DFT results

CuGaOSe (space group R3m)
functional: WC
density of states N(E) averaged over approximately E$_{F}$ ± 0.2 eV: 0.418 states/eV per atom
mean carrier speed at the Fermi energy: 3.018 10⁵ m/s

CoZn (space group P$\bar{6}$m2), +2.25% biaxial strain in the (0001) plane, other dimensions held
functional: WC
density of states N(E) averaged over approximately E$_{F}$ ± 0.2 eV: 1.151 states/eV per atom
mean carrier speed at the Fermi energy: 2.552 10⁵ m/s
near-E$_{F}$ spin polarization: -63.76 %
highest spin moment of any atom: 1.377 μ_B

SnGeSb4Te8 (space group P2/m), -0.75% uniaxial strain along [100]
functional: DFT-LDA
remark: doubtful: the gap is so narrow that the bands may be crossed or inverted
calculated smallest direct gap: 0.139 eV

B2NAs (space group P-6m2)
functional: mBJ
hole effective mass m$_{h}$* harmonically averaged over directions: 0.143 m0

Sr$_{2}$Cu$_{3}$O$_{4}$Cl$_{2}$ (space group I4/mmm)
functional: r2SCAN meta-GGA
near-E$_{F}$ spin polarization: 12.23 %

WTa$_{3}$ (space group P4/mmm)
functional: DFT (PBE)
volume: 17.6 Å³ per atom

Si2N2O (space group Imm2)
functional: DFT (PBEsol)
electron band mass: 0.50 m0

MnP-type PtGe (space group Pnma)
functional: DFT (PBEsol)
density of states N(E) averaged over approximately E$_{F}$ ± 0.2 eV: 0.249 states/eV per atom

2H-tungsten(IV) selenide
functional: optB86b-vdW
min. optical phonon freq. at Γ (imag. as negative): 22.02 cm⁻¹

ScGe$_{2}$TaO$_{6}$ (space group Fm$\bar{3}$m)
functional: DFT-LDA
electron band mass: 0.28 m0

TiSi$_{2}$O$_{6}$ (space group C2), -2.4% uniaxial strain along [010]
functional: DFT (PBEsol)
volume: 13.2 Å³ per atom

ordered MoS$_{0.25}$Se$_{1.75}$ (space group P3m1), -1.6% biaxial strain in the (0001) plane
functional: PBE+D3(BJ)
cell parameter a: 3.209 Å
unit-cell parameter c: 25.46 Å
crystal density: 7.085 g/cm^3
mean distance to the closest neighbouring atom: 2.497 Å
shortest bond length from Se to its first coordination sphere: 2.515 Å
longest Se bond length in the first coordination shell: 2.523 Å

Cu$_{2}$InGaO$_{4}$ (space group P$\bar{3}$m1)
functional: SevenNet-l3i5 (machine-learned potential)
remark: without LO-TO splitting
ω$_{max}$(Γ): 692 cm⁻¹

WPt$_{2}$Se$_{6}$, 2D form
functional: RPBE
remark: doubtful: the average over energy may be far from the value at the Fermi level itself, and can even change the other way
density of states N(E) averaged over approximately E$_{F}$ ± 0.2 eV: 0.672 states/eV per atom

NbRu (space group P4/mmm)
functional: DFT (PBE)
density of states N(E) averaged over approximately E$_{F}$ ± 0.2 eV: 1.216 states/eV per atom
mean carrier speed at the Fermi energy: 4.454 10⁵ m/s
E − E(CsCl-type): -23.84 meV per atom

Nb$_{4}$P$_{2}$O (space group P$\bar{6}$m2)
functional: r2SCAN meta-GGA
density of states N(E) averaged over approximately E$_{F}$ ± 0.2 eV: 0.438 states/eV per atom

WMoS$_{2}$Se$_{2}$ (space group P3m1), -2.4% biaxial strain in the (0001) plane
functional: PBE+D3(BJ)
strain energy: 18.07 meV per atom
avg. in-plane stress (+ = tension): -6.777 GPa

Fe (space group Im-3m), -0.8% biaxial strain in the (001) plane
functional: r2SCAN meta-GGA
calculated band gap E$_{g}$: 0.00 eV
measured: unstrained Fe (Im-3m): band gap 0 eV (a metal, no gap)

cubic perovskite CaMoO$_{3}$, at 12 GPa
functional: DFT (PBEsol)
min. optical phonon freq. at Γ (imag. as negative): 73.64 cm⁻¹

ScY$_{2}$AlO$_{6}$ (space group P$\bar{6}$m2)
functional: DFT (PBE)
C33: 239.0 GPa
C44: 97.43 GPa
Poisson's ratio (Voigt–Reuss–Hill average): 0.300
longitudinal acoustic velocity (polycrystalline average): 7.606 km s⁻¹
transverse wave speed c$_{T}$ in a polycrystalline solid: 4.064 km s⁻¹
Debye temperature from elastic wave velocities: 576.4 K

TiTaRuAl (space group P4mm), on the lattice of TiTaRuCo
functional: DFT (PBEsol)
density of states N(E) averaged over approximately E$_{F}$ ± 0.2 eV: 1.067 states/eV per atom
mean carrier speed at the Fermi energy: 1.877 10⁵ m/s

antiperovskite lithium oxide chloride, +2.25% biaxial strain in the (111) plane
functional: PET-OMAD-S+D3(BJ) (machine-learned potential)
strain energy: 4.823 meV per atom
avg. in-plane stress (+ = tension): 3.099 GPa

lead(II) zirconate (space group Amm2)
functional: PET-OMat-S (machine-learned potential)
min. optical phonon freq. at Γ (imag. as negative): -66.09 cm⁻¹

elemental sulfur (space group Pm$\bar{3}$m)
functional: revPBE+D3(BJ)
K$_{0}$: 97 GPa
measured: S (orthorhombic, Fddd): bulk modulus 7.7 GPa